Relaxed structures from a DFT study of these cases:
- an O vacancy with added H near the interface of Al2O3 on In-terminated InP(001)
- an O vacancy near the interface of Al2O3 on In-terminated InP(001)

They can include metastable forms and reference structures, such as a clean host or a free molecule. Learned potentials proposed many of the starting structures, and made any amorphous part.

A periodic cell (Al58H3In56O97P48, charge +1), relaxed in r2SCAN:
262
Lattice="11.8136 0 0 0 11.8136 0 0.3338 0.4991 31.6408" pbc="T T T"
In 6.451 5.777 0.012
In 0.529 0.148 0.102
In 8.977 3.077 0.139
O 7.868 10.856 0.15
In 2.795 3.322 0.238
In 11.483 6.347 0.181
In 6.041 0.066 0.434
In 2.946 9.095 1.004
In 8.921 9.255 0.96
P 4.531 4.785 1.535
P 7.411 1.798 1.687
P 10.288 4.662 1.682
P 1.563 1.735 1.828
P 1.357 7.426 1.837
P 7.311 7.507 1.783
P 10.658 10.803 1.866
P 4.548 10.651 2.045
In 5.9 3.295 3.127
In 8.963 0.33 3.191
In 11.822 3.212 3.174
In 3.061 6.078 3.206
In 8.848 6.095 3.248
In 0.052 9.121 3.313
In 2.974 0.338 3.393
In 5.97 9.004 3.377
P 4.554 1.789 4.724
P 10.375 1.782 4.735
P 1.553 4.622 4.669
P 7.385 4.641 4.727
P 10.367 7.584 4.696
P 7.514 10.579 4.666
P 4.419 7.58 4.773
P 1.557 10.56 4.787
In 6.009 0.229 6.146
In 0.079 6.122 6.138
In 11.842 0.245 6.177
In 3.012 3.186 6.195
In 8.885 3.202 6.211
In 5.946 6.121 6.214
In 8.93 9.086 6.18
In 3.002 9.091 6.262
P 10.41 4.667 7.641
P 1.539 1.695 7.653
P 7.447 1.687 7.676
P 4.481 4.641 7.686
P 1.512 7.587 7.674
P 7.44 7.615 7.652
P 4.523 10.582 7.651
P 10.395 10.555 7.659
In 3.021 0.22 9.12
In 8.929 0.211 9.138
In 5.966 3.161 9.142
In 11.864 3.165 9.114
In 2.999 6.113 9.131
In 8.941 6.143 9.108
In 5.964 9.083 9.127
In 11.841 9.058 9.137
P 4.497 1.679 10.618
P 10.411 1.685 10.609
P 1.515 4.644 10.599
P 7.483 4.647 10.577
P 4.495 7.573 10.588
P 10.396 7.572 10.645
P 7.455 10.536 10.6
P 1.51 10.559 10.573
In 2.994 3.167 12.04
In 6.019 6.12 12.045
In 2.95 9.028 11.989
In 6.019 0.222 12.07
In 8.952 3.187 12.067
In 11.863 6.066 12.122
In 8.894 9.049 12.086
In 11.862 12.002 12.094
P 4.474 10.482 13.398
P 1.511 1.725 13.541
P 7.509 1.708 13.546
P 4.544 4.605 13.479
P 10.418 4.579 13.648
P 7.469 7.547 13.598
P 1.494 7.617 13.556
P 10.342 10.536 13.558
In 3.058 11.999 14.815
In 3.085 6.132 14.854
In 5.947 9.11 14.926
In 5.977 3.133 14.997
In 11.66 8.938 15.047
In 8.968 0.259 15.082
In 8.984 6.098 15.125
In 11.784 3.006 15.167
P 1.456 10.6 16.223
P 1.763 4.536 16.321
P 4.684 1.375 16.365
P 4.578 7.502 16.436
P 7.228 10.738 16.407
P 7.499 4.481 16.555
P 10.475 7.429 16.732
P 10.553 1.407 16.771
In 8.686 9.009 17.415
In 2.905 9.012 17.458
In 3.132 2.807 17.582
In 6.323 6.262 17.868
In 8.926 2.877 18.054
In 6.014 0.289 18.393
In 1.4 5.766 18.402
O 1.418 7.815 18.398
In 0.573 11.615 18.357
O 7.165 7.996 18.512
H 1.659 2.441 18.605
O 7.728 1.366 19.054
O 4.44 3.283 19.127
H 9.537 3.902 19.302
O 8.34 10.132 19.309
O 2.432 10.15 19.253
O 11.455 9.992 19.627
O 4.246 0.65 19.705
O 3.239 5.923 19.663
Al 1.073 8.815 19.796
Al 6.907 9.161 19.816
O 5.409 10.114 19.765
O 0.638 4.535 19.926
O 5.954 5.81 19.928
Al 4.535 4.765 19.992
O 0.757 0.849 20.079
Al 9.789 10.52 20.196
Al 1.038 2.709 20.283
Al 3.795 10.822 20.25
O 9.802 0.398 20.743
Al 4.371 2.177 20.736
O 11.781 7.261 20.731
Al 8.071 1.426 20.818
O 6.272 2.11 21.1
O 2.275 8.372 21.08
O 11.341 2.573 21.225
O 2.565 2.865 21.217
Al 3.015 6.816 21.168
Al 0.332 5.586 21.316
O 7.061 8.184 21.347
Al 6.127 6.652 21.51
O 9.548 9.372 21.479
Al 11.455 0.79 21.584
O 4.717 3.96 21.567
O 8.538 3.016 21.704
Al 10.892 8.298 21.834
O 3.075 10.718 21.946
Al 6.696 3.625 22.1
O 2.01 5.649 22.079
O 4.475 6.865 22.114
O 7.55 12.017 22.094
O 4.323 1.12 22.331
Al 10.206 3.344 22.296
O 10.819 5.03 22.361
O 6.885 5.403 22.525
Al 2.984 4.054 22.579
O 0.314 9.247 22.639
Al 2.147 9.319 22.612
O 1.135 0.902 22.677
Al 6.033 1.046 22.743
Al 8.34 8.537 22.651
O 9.78 7.414 22.834
Al 2.824 0.397 22.998
O 10.722 11.539 23.047
Al 8.906 11.547 23.217
O 6.488 2.651 23.553
O 10.885 2.573 23.718
O 1.557 3.753 23.765
O 4.074 4.751 23.846
Al 10.188 6.009 23.765
O 2.818 8.124 23.767
O 8.496 9.943 23.816
Al 0.911 2.097 24.009
Al 3.734 6.563 23.991
O 7.516 7.689 24.018
Al 11.764 10.424 23.981
Al 7.141 5.993 24.239
O 1.774 10.386 24.248
O 8.799 1.151 24.263
O 2.765 1.306 24.535
O 8.856 5.154 24.477
O 6.2 12.185 24.513
O 11.686 6.38 24.627
Al 7.248 1.761 24.843
Al 1.134 5.108 24.894
O 5.242 6.838 24.851
Al 10.221 1.749 25.247
Al 8.121 8.935 25.289
Al 2.354 9.007 25.25
O 11.999 1.351 25.439
Al 4.947 4.579 25.387
O 6.692 4.761 25.419
O 2.563 5.974 25.389
O 10.952 9.662 25.36
O 6.323 9.563 25.554
O 9.419 7.603 25.74
Al 11.325 7.818 25.89
Al 8.417 4.157 25.974
Al 5.364 8.17 26.044
Al 6.056 11.242 26.035
Al 3.65 1.423 26.061
O 4.571 2.984 26.126
O 10.122 3.373 26.151
O 7.739 2.526 26.288
O 1.192 8.36 26.38
O 3.688 8.756 26.35
O 1.008 4.28 26.472
O 9.684 0.513 26.57
O 4.54 11.83 26.682
O 8.553 9.747 26.865
Al 10.23 10.562 26.902
Al 0.734 0.976 27.035
O 4.451 5.342 27.013
Al 2.586 5.095 27.178
O 11.06 6.569 27.214
O 6.532 7.471 27.225
O 2.368 1.456 27.315
Al 11.399 3.622 27.329
Al 9.295 6.679 27.255
O 12.041 11.177 27.261
O 6.903 12.095 27.392
O 8.553 5.116 27.475
Al 8.363 1.326 27.659
Al 2.571 8.106 27.754
Al 4.788 3.652 27.9
O 11.539 2.009 28.084
O 1.892 6.451 28.106
Al 7.622 8.909 28.246
Al 5.525 6.353 28.27
O 3.051 3.802 28.389
O 10.769 9.452 28.41
O 4.13 7.564 28.536
Al 5.368 12.15 28.527
O 4.87 2.066 28.6
Al 12.057 6.178 28.585
O 6.033 9.723 28.572
O 6.1 4.656 28.67
O 8.808 7.528 28.657
O 8.473 2.727 28.799
Al 0.386 10.362 28.791
O 11.669 4.473 28.876
O 1.979 9.526 28.86
Al 3.056 1.924 28.954
Al 7.826 4.311 28.952
O 9.194 12.189 29.098
O 3.67 11.941 29.314
Al 10.681 1.225 29.461
Al 5.153 8.588 29.556
Al 9.969 8.445 29.689
O 8.435 9.594 29.744
O 11.457 7.176 29.818
O 6.121 7.141 29.911
O 11.792 11.703 29.921
Al 3.006 10.512 29.976
Al 8.037 11.252 30.042
O 6.429 12.04 30.018
O 1.732 2.156 30.154
Al 0.58 3.514 30.223
O 8.107 4.899 30.634
O 10.914 2.505 30.743
O 4.165 9.392 30.712
H 4.289 2.963 30.883
O 1.311 4.758 31.222
O 10.33 8.481 31.436
O 2.112 10.846 31.438

A periodic cell (Al58H3In56O97P48, net moment 1 μB), relaxed in r2SCAN:
262
Lattice="11.8136 0 0 0 11.8136 0 0.3338 0.4991 31.6408" pbc="T T T"
In 0.528 0.16 0.069
In 8.989 3.082 0.134
O 7.9 10.851 0.11
In 2.776 3.339 0.212
In 11.505 6.324 0.151
In 6.074 0.046 0.429
In 8.935 9.242 0.929
In 2.948 9.093 0.983
P 4.54 4.775 1.521
P 7.426 1.791 1.681
P 10.299 4.663 1.677
P 1.566 1.734 1.805
P 1.369 7.415 1.82
P 7.323 7.498 1.766
P 10.667 10.792 1.848
P 4.558 10.642 2.029
In 5.904 3.284 3.123
In 8.977 0.315 3.187
In 11.828 3.204 3.17
In 3.072 6.072 3.2
In 8.856 6.093 3.244
In 0.061 9.11 3.301
In 2.981 0.335 3.377
In 5.979 8.993 3.367
P 4.558 1.778 4.721
P 10.383 1.773 4.729
P 1.559 4.614 4.665
P 7.394 4.633 4.721
P 10.379 7.575 4.694
P 7.52 10.568 4.662
P 4.43 7.572 4.767
P 1.568 10.552 4.775
In 6.012 0.214 6.154
In 11.849 0.234 6.176
In 3.013 3.173 6.202
In 8.891 3.191 6.216
In 0.085 6.108 6.15
In 5.954 6.111 6.217
In 8.938 9.075 6.184
In 3.012 9.083 6.262
P 1.541 1.677 7.656
P 7.453 1.675 7.678
P 4.484 4.633 7.682
P 10.413 4.651 7.653
P 1.526 7.576 7.675
P 7.448 7.605 7.655
P 10.401 10.548 7.659
P 4.53 10.566 7.662
In 3.021 0.203 9.142
In 5.964 3.149 9.147
In 11.864 3.138 9.135
In 3.009 6.101 9.15
In 8.939 6.129 9.129
In 11.858 9.057 9.14
In 8.927 0.191 9.155
In 5.976 9.068 9.151
P 4.496 1.673 10.62
P 10.412 1.652 10.629
P 1.529 4.618 10.6
P 7.465 4.637 10.588
P 4.513 7.554 10.61
P 10.406 7.578 10.634
P 1.525 10.532 10.598
P 7.45 10.53 10.629
In 2.984 9.014 12.034
In 5.993 0.215 12.106
In 2.999 3.146 12.076
In 8.921 3.151 12.073
In 6.009 6.092 12.105
In 11.872 6.065 12.101
In 8.917 9.046 12.108
In 11.868 11.968 12.136
P 4.528 4.576 13.548
P 4.461 10.494 13.46
P 1.528 1.695 13.556
P 7.467 1.708 13.576
P 10.409 4.579 13.577
P 1.556 7.533 13.557
P 7.489 7.544 13.611
P 10.354 10.504 13.608
In 3.002 11.959 14.938
In 3.094 6.08 14.997
In 11.813 8.932 15.028
In 5.97 9.111 14.955
In 8.978 0.299 15.11
In 5.927 3.087 15.098
In 11.795 3.05 15.108
In 8.929 5.985 15.094
P 1.398 10.574 16.333
P 1.619 4.571 16.44
P 7.287 10.709 16.416
P 4.63 1.358 16.505
P 4.641 7.524 16.474
P 7.444 4.524 16.625
P 10.461 7.367 16.63
P 10.542 1.531 16.697
In 2.981 9.04 17.511
In 8.89 9.139 17.509
In 3.023 2.858 17.641
In 6.435 6.434 17.963
In 8.993 2.984 18.068
In 0.462 6.057 18.132
O 1.47 7.822 18.369
In 11.895 11.389 18.516
In 6.243 12.077 18.498
O 9.879 10.654 18.571
O 7.397 8.127 18.667
H 1.562 2.268 18.816
O 7.859 1.524 19.159
O 4.405 3.176 19.173
H 9.694 4.105 19.205
O 2.416 10.13 19.253
O 3.366 5.885 19.641
O 4.448 0.449 19.824
Al 1.245 8.776 19.82
O 4.971 9.469 19.821
O 7.432 10.704 19.789
O 0.561 4.709 19.855
Al 4.586 4.723 19.948
Al 6.653 9.136 19.943
O 6.053 5.746 19.954
Al 1.049 3.044 20.239
Al 9.172 10.836 20.154
O 11.754 9.826 20.273
Al 3.77 10.647 20.274
O 11.77 7.28 20.607
Al 4.356 2.098 20.729
Al 7.93 1.534 20.953
O 11.377 2.437 20.979
O 6.2 2.169 21.137
Al 3.093 6.749 21.094
O 2.334 8.286 21.127
O 9.592 0.457 21.232
O 2.52 2.906 21.201
Al 0.356 5.725 21.289
O 9.336 9.502 21.285
O 6.997 8.151 21.413
Al 6.104 6.631 21.532
Al 10.931 8.644 21.479
O 4.691 3.989 21.579
O 8.489 3.126 21.688
O 3.049 10.646 21.975
Al 11.236 0.979 22.141
Al 10.212 3.391 22.063
Al 6.586 3.688 22.134
O 2.02 5.647 22.058
O 4.472 6.826 22.167
O 7.357 12.09 22.205
O 10.86 5.027 22.299
O 4.214 1.141 22.37
Al 3.009 4.095 22.547
O 1.165 0.911 22.65
O 6.859 5.418 22.568
O 9.866 7.548 22.615
Al 8.366 8.565 22.573
Al 2.107 9.236 22.61
Al 5.903 1.085 22.832
O 0.299 9.119 22.786
Al 2.792 12.069 23.042
Al 8.864 11.581 23.11
O 10.73 11.505 23.327
O 10.842 2.335 23.38
O 6.412 2.699 23.589
Al 10.194 6.149 23.616
O 1.564 3.756 23.757
O 2.861 8.144 23.804
O 8.509 9.974 23.762
O 4.08 4.742 23.867
Al 3.776 6.578 23.969
O 7.591 7.717 23.996
Al 1.157 2.066 24.054
Al 11.773 10.303 24.055
O 8.742 1.171 24.224
Al 7.178 6.043 24.236
O 1.8 10.432 24.278
O 8.906 5.243 24.41
O 6.089 0.45 24.598
O 2.78 1.262 24.568
O 11.686 6.404 24.567
Al 7.221 1.794 24.849
O 5.289 6.855 24.839
Al 1.134 5.145 24.858
Al 10.224 1.697 25.128
Al 8.174 8.968 25.237
Al 2.406 9.036 25.258
O 12.02 1.487 25.405
Al 5.005 4.558 25.362
O 6.749 4.782 25.403
O 2.573 5.987 25.376
O 10.966 9.614 25.444
O 6.353 9.587 25.538
O 9.443 7.617 25.717
Al 8.479 4.182 25.878
Al 11.36 7.808 25.857
O 10.174 3.372 25.961
Al 5.403 8.187 26.021
Al 3.697 1.405 26.091
O 4.62 2.965 26.117
Al 6.064 11.244 26.067
O 7.779 2.559 26.275
O 1.013 4.305 26.437
O 1.238 8.364 26.369
O 3.735 8.78 26.363
O 9.713 0.515 26.509
O 4.546 11.805 26.752
O 8.566 9.757 26.852
Al 10.239 10.561 26.902
Al 0.73 1.022 27.001
O 4.488 5.338 26.982
Al 2.606 5.113 27.128
Al 11.38 3.641 27.242
O 11.097 6.574 27.179
Al 9.332 6.683 27.211
O 6.557 7.48 27.217
O 12.059 11.216 27.227
O 2.376 1.471 27.305
O 8.645 5.09 27.421
O 6.921 12.123 27.392
Al 8.401 1.332 27.608
Al 2.596 8.111 27.741
Al 4.815 3.664 27.878
O 11.516 2.041 28.037
O 1.921 6.452 28.091
Al 5.552 6.353 28.244
Al 7.645 8.894 28.218
O 3.072 3.818 28.351
O 10.795 9.483 28.417
O 4.151 7.556 28.531
Al 5.377 12.17 28.535
O 4.883 2.086 28.596
O 6.158 4.654 28.622
Al 12.083 6.177 28.552
O 8.844 7.518 28.625
O 6.062 9.722 28.567
O 8.578 2.722 28.768
O 11.66 4.476 28.818
O 2.002 9.553 28.837
Al 0.413 10.403 28.761
Al 3.064 1.955 28.945
Al 7.89 4.301 28.897
O 9.209 12.163 29.042
O 3.679 11.979 29.341
Al 10.659 1.264 29.419
Al 5.174 8.586 29.542
Al 9.998 8.441 29.665
O 8.452 9.576 29.727
O 11.483 7.174 29.789
O 6.142 7.136 29.896
O 11.801 11.751 29.883
Al 3.022 10.528 29.964
Al 8.049 11.239 30
O 6.447 12.045 30.011
O 1.73 2.19 30.129
Al 0.565 3.533 30.173
O 8.134 4.884 30.596
O 10.913 2.522 30.72
O 4.181 9.402 30.693
H 4.27 3.014 30.832
O 1.291 4.781 31.181
O 10.343 8.457 31.418
O 2.107 10.844 31.42
In 6.806 6.257 31.628

A periodic cell (Al58H3In56O97P48, charge +1), relaxed in r2SCAN:
262
Lattice="11.8136 0 0 0 11.8136 0 0.3338 0.4991 31.6408" pbc="T T T"
In 0.528 0.157 0.068
In 8.984 3.086 0.136
In 11.5 6.329 0.148
O 7.908 10.85 0.113
In 2.774 3.343 0.213
In 6.078 0.037 0.438
In 8.939 9.241 0.941
In 2.949 9.085 0.978
P 4.547 4.766 1.524
P 7.433 1.782 1.686
P 10.306 4.657 1.678
P 1.575 1.726 1.805
P 1.374 7.404 1.82
P 7.33 7.49 1.771
P 10.678 10.784 1.855
P 4.563 10.625 2.032
In 5.912 3.272 3.126
In 8.985 0.304 3.191
In 11.834 3.192 3.17
In 3.077 6.059 3.201
In 8.863 6.079 3.248
In 0.071 9.096 3.304
In 2.988 0.321 3.376
In 5.984 8.977 3.372
P 4.57 1.758 4.725
P 10.399 1.753 4.738
P 1.572 4.594 4.67
P 7.407 4.614 4.728
P 10.392 7.555 4.701
P 7.532 10.548 4.667
P 4.442 7.55 4.777
P 1.582 10.531 4.781
In 6.025 0.193 6.154
In 11.864 0.207 6.181
In 3.026 3.151 6.203
In 8.904 3.168 6.218
In 0.098 6.085 6.151
In 5.967 6.087 6.223
In 8.949 9.052 6.186
In 3.026 9.061 6.267
P 1.564 1.645 7.665
P 7.472 1.645 7.687
P 4.504 4.601 7.694
P 10.433 4.621 7.663
P 1.544 7.545 7.684
P 7.468 7.575 7.667
P 4.551 10.538 7.673
P 10.418 10.515 7.671
In 3.046 0.173 9.147
In 11.883 3.103 9.133
In 8.957 6.095 9.133
In 11.872 9.016 9.144
In 8.943 0.159 9.159
In 5.985 3.115 9.153
In 3.028 6.07 9.152
In 5.997 9.037 9.156
P 4.531 1.63 10.642
P 10.433 1.616 10.64
P 1.556 4.571 10.609
P 7.491 4.596 10.604
P 4.537 7.517 10.621
P 1.543 10.496 10.601
P 7.478 10.491 10.648
P 10.433 7.527 10.655
In 2.998 8.976 12.025
In 3.034 3.11 12.079
In 8.946 3.109 12.082
In 11.892 5.994 12.109
In 6.034 6.053 12.107
In 8.945 9 12.113
In 11.89 11.929 12.13
In 6.027 11.985 12.126
P 4.472 10.449 13.469
P 1.555 1.651 13.564
P 7.517 1.658 13.612
P 4.562 4.534 13.564
P 10.443 4.503 13.622
P 1.586 7.471 13.55
P 7.521 7.495 13.624
P 10.395 10.456 13.623
In 5.982 9.054 14.941
In 3.043 11.945 14.935
In 3.118 6.034 15
In 11.837 8.848 15.004
In 11.85 2.979 15.143
In 5.968 3.053 15.105
In 8.965 5.941 15.103
In 9.01 12.031 15.132
P 1.539 10.407 16.313
P 7.253 10.69 16.404
P 4.637 1.347 16.526
P 1.629 4.546 16.459
P 4.687 7.45 16.478
P 7.509 4.455 16.641
P 10.472 7.355 16.658
P 10.611 1.424 16.771
In 8.813 9.084 17.477
In 3.02 2.837 17.659
In 3.16 8.983 17.683
In 6.47 6.354 17.964
In 9.042 2.927 18.105
In 0.505 6.067 18.131
In 11.776 11.053 18.209
O 1.516 7.832 18.391
O 9.759 10.669 18.53
In 6.215 12.096 18.496
O 7.355 8.098 18.664
H 1.525 2.249 18.859
O 7.864 1.498 19.172
O 4.381 3.199 19.184
H 9.754 4.068 19.209
O 2.358 10.199 19.265
O 3.346 5.918 19.654
O 4.887 9.48 19.687
O 4.429 0.479 19.834
Al 1.228 8.788 19.828
O 7.351 10.701 19.782
O 0.546 4.753 19.868
Al 6.581 9.129 19.9
Al 4.558 4.746 19.961
O 6.037 5.748 19.963
O 11.704 9.879 20.111
Al 9.091 10.878 20.138
Al 1.033 3.09 20.263
Al 3.733 10.694 20.27
O 11.778 7.347 20.604
Al 4.346 2.131 20.747
Al 7.917 1.567 20.966
O 11.361 2.458 20.978
O 6.19 2.201 21.133
Al 3.072 6.777 21.112
O 2.339 8.332 21.123
O 9.576 0.48 21.212
O 2.502 2.94 21.214
O 9.303 9.526 21.24
Al 0.334 5.777 21.299
O 6.939 8.189 21.395
Al 10.886 8.686 21.447
Al 6.084 6.646 21.54
O 4.67 4.009 21.588
O 8.474 3.159 21.684
O 3.056 10.678 21.977
Al 10.193 3.435 22.069
Al 6.572 3.714 22.141
O 1.994 5.682 22.067
Al 11.209 1.023 22.163
O 4.455 6.846 22.174
O 7.342 12.113 22.198
O 10.833 5.075 22.291
O 4.203 1.173 22.375
Al 2.99 4.125 22.561
O 6.844 5.441 22.571
O 9.853 7.593 22.593
Al 8.334 8.596 22.55
Al 2.103 9.275 22.615
O 1.147 0.936 22.654
O 0.281 9.226 22.688
Al 5.891 1.104 22.844
Al 2.782 12.101 23.043
Al 8.838 11.612 23.125
O 10.7 11.544 23.332
O 10.812 2.373 23.38
O 6.396 2.719 23.591
Al 10.164 6.201 23.626
O 8.492 9.995 23.741
O 1.549 3.781 23.759
O 2.831 8.159 23.799
O 4.069 4.763 23.876
Al 3.764 6.599 23.991
O 7.586 7.736 23.971
Al 11.754 10.337 24.034
Al 1.158 2.089 24.07
O 8.718 1.203 24.226
Al 7.148 6.071 24.244
O 1.781 10.439 24.261
O 8.888 5.269 24.406
O 6.078 0.464 24.597
O 2.77 1.275 24.572
O 11.677 6.441 24.552
O 5.29 6.89 24.829
Al 7.197 1.818 24.866
Al 1.116 5.174 24.863
Al 10.205 1.722 25.134
Al 8.166 8.983 25.224
Al 2.39 9.053 25.261
O 12.005 1.504 25.4
Al 4.997 4.543 25.362
O 6.735 4.794 25.397
O 2.558 6.013 25.376
O 10.959 9.627 25.417
O 6.351 9.601 25.528
O 9.437 7.626 25.698
Al 8.469 4.203 25.876
Al 11.354 7.828 25.86
O 10.165 3.394 25.96
Al 5.397 8.209 26.03
Al 3.69 1.405 26.102
O 4.622 2.956 26.113
Al 6.058 11.253 26.069
O 7.77 2.582 26.283
O 1.003 4.322 26.433
O 1.226 8.383 26.372
O 3.725 8.797 26.355
O 9.701 0.53 26.501
O 8.564 9.768 26.836
O 4.536 11.802 26.75
Al 10.234 10.576 26.894
Al 0.717 1.034 26.999
O 4.481 5.338 26.968
Al 2.6 5.122 27.132
Al 11.37 3.656 27.245
O 11.09 6.585 27.17
Al 9.324 6.696 27.202
O 6.56 7.486 27.204
O 12.05 11.225 27.213
O 2.365 1.475 27.305
O 8.635 5.106 27.418
O 6.914 12.139 27.387
Al 8.395 1.345 27.613
Al 2.591 8.122 27.74
Al 4.81 3.668 27.88
O 11.504 2.053 28.031
O 1.915 6.464 28.088
Al 5.555 6.359 28.235
Al 7.644 8.907 28.21
O 3.066 3.823 28.343
O 10.791 9.491 28.402
Al 12.075 6.189 28.548
O 4.154 7.563 28.511
O 6.054 9.729 28.545
Al 5.374 12.173 28.542
O 4.876 2.087 28.591
O 6.154 4.66 28.614
O 8.842 7.533 28.613
O 8.578 2.734 28.768
O 11.656 4.488 28.818
O 1.998 9.562 28.83
Al 0.408 10.412 28.751
Al 3.058 1.959 28.949
Al 7.887 4.311 28.898
O 9.207 12.172 29.037
O 3.674 11.983 29.343
Al 10.658 1.273 29.421
Al 5.173 8.593 29.531
Al 9.994 8.451 29.659
O 8.448 9.587 29.715
O 11.48 7.187 29.784
O 6.14 7.142 29.888
O 11.801 11.758 29.874
Al 3.017 10.531 29.963
Al 8.055 11.248 30.004
O 6.448 12.044 30.013
O 1.721 2.195 30.126
Al 0.56 3.542 30.177
O 8.13 4.89 30.597
O 10.909 2.53 30.72
O 4.179 9.402 30.683
H 4.26 3.026 30.817
O 1.29 4.787 31.182
O 10.336 8.463 31.413
O 2.104 10.84 31.421
In 6.802 6.264 31.625
